H interstitial in 1:2:1 (In:Ga:Zn) amorphous In-Ga-Zn oxide, charge state +1, OH group bound to Zn (1.90 Å) and Ga (1.90 Å) through O, H···O distance to the next O 1.65 Å by r2SCAN meta-GGA (remark: a learned potential made the glass; this method's wavenumbers just missed their lab check) => harmonic O-H stretch wavenumber 3252 cm-1, O-H bond length 0.985 Å, Bader charge of H 0.63 e
bare W(110), dicarbonyl(methylcyclopentadienyl)(nitrosyl)molybdenum adsorbed on a full inhibitor layer of aniline (bound by aniline → C6H6N* + ½ H2; 2.0 per nm²), 1.48 nm² cell by optB88-vdW//r2SCAN+rVV10 (remark: not checked against measurements) => molecular adsorption energy (negative if bound) -3.29 eV
the gas-phase ion-pair formation e⁻ + PtCl(CO)2 → PtCl(CO)⁻ + CO⁺ + e⁻ by r2SCAN-D4//ωB97X-D3(BJ) (remark: not checked against measurements) => thermochemical threshold energy at 0 K 11.57 eV
zinc-blende GaP in F-43m, 300 K, relaxation-time approximation by PBEsol (partly with r2SCAN force constants) + Boltzmann transport (3- and 4-phonon and isotope scattering) => phonon mean free path (below which 10% of the heat is carried) 58 nm, phonon mean free path (below which 50% of the heat is carried) 720 nm, phonon mean free path (below which 90% of the heat is carried) 3400 nm
monoclinic ZrO₂, Si_{Zr}-Hᵢ, lowest-energy structure taken separately for each charge by r2SCAN meta-GGA (remark: not checked against measurements) => transition level above valence band (+1/-1) 2.73 eV, pressure coefficient of the transition level's height above the valence band (+1/-1) 17 meV/GPa, pressure coefficient of the transition level's depth below the conduction band (+1/-1) -16 meV/GPa
Σ5 (310)[001] symmetric tilt GB in CsCl-type RuAl with Zn on Ru sites, solute concentration per unit boundary area: 1.18 nm⁻² by r2SCAN meta-GGA (remark: not checked against measurements) => segregation energy from the same sort of site in bulk RuAl (negative if bound) (most stable site) -0.52 eV
a-SiO₂ (4.1 Si-CH₃/nm²), O atom (in O2; bonded to O, and to C of the surface) of reacted O3 (split into CH3O (with CH3 from the slab, with no bond to the surface) and O2 (on C and Si)), θ = 0.69 nm⁻² by r2SCAN ΔSCF on r2SCAN+rVV10 geometries (remark: not checked against measurements; one small patch, and a learned potential made the glass; other products may be lower; less sure, as electrons probably drifted into a level that the hole pulls down) => core-level O 1s binding-energy shift (relative to O bonded to 2 O in gaseous O3) -8.62 eV, final-state (screening) part of the O 1s shift (relative to O bonded to 2 O in gaseous O3) -2.08 eV
CO₂* → CO* + O* on Rh(111) precovered with 9.9 O/nm², slab cell with a surface area of 1.01 nm² by harmonic transition-state theory on rev-vdW-DF2 (remark: this method missed its lab check on clean surfaces' barriers; the layer rearranges into a higher form than its reference, and a lower one may exist; the search may have missed a lower arrangement of the layer) => log10 of the forward rate constant in s⁻¹ (200 °C) -13.1, log10 of the forward rate constant in s⁻¹ (300 °C) -9.0, log10 of the forward rate constant in s⁻¹ (400 °C) -6.0, log10 of the backward rate constant in s⁻¹ (300 °C, per site at unit coverages) 5.1, log10 of the reaction probability per collision from the gas (300 °C, if the layer doesn't block it) -21.2
otherwise H-passivated (110) surface of Si, band of the scissor of SiH2 bonded to Cl and Si (one mode per cell) at the reacting site after the step SiH2Cl2(g) → SiH2Cl* + Cl* (at two bonded surface atoms (bare Si and bare Si)), 1.3 nm² per periodic cell by DFT (PBEsol) (remark: not checked against measurements; the product may have lower forms) => infrared intensity (per cell, field normal to the surface) 0.8 km/mol
(011̄2) InF₃ surface, ligand transfer F* + SiCl2(CH3)2 → Cl* + SiFCl(CH3)2, which hands Cl to a top In atom (originally bonded to 6 F), 1.17 nm² slab cell by HSE06-D3(BJ)//r2SCAN+rVV10 (remark: not checked against measurements) => adsorption energy before reaction (negative if bound) -0.49 eV, reaction energy (from the separated reactants to the separated products) -0.81 eV, reaction energy (from the separated reactants to the adsorbed products, before desorption) -1.25 eV, desorption energy of the gaseous product 0.43 eV
Ia-3 In₂O₃ containing 1.9×10²¹ W atoms/cm³ in place of 6.25% of the In atoms, neutral dopant in a periodic supercell, site coordinated by 6 O, undoped r2SCAN lattice parameters, site symmetry 2, without SOC by r2SCAN meta-GGA (remark: the same calculation in HSE06 missed its lab check; another form is close in energy, and other methods may prefer it) => rise of the absorption edge (undoped host with as many electrons in rigid bands) 1.716 eV, optical effective mass (undoped host with as many electrons in rigid bands) 0.463 m_e, unscreened plasma energy (undoped host with as many electrons in rigid bands) 2.38 eV
a-InGaZnO₄ cooled at a rate of 270 × 10¹² K/s, quenched, defect-free, sample ID 4 by r2SCAN ΔSCF (remark: such values missed their lab check; a learned potential made the glass) => change in the mean binding-energy difference O 1s less In 3d (relative to crystalline In2O3) 0.15 eV, change in the mean binding-energy difference O 1s less Ga 2p (relative to crystalline β-Ga2O3) -0.50 eV, change in the mean binding-energy difference O 1s less Zn 2p (relative to crystalline ZnO) -0.42 eV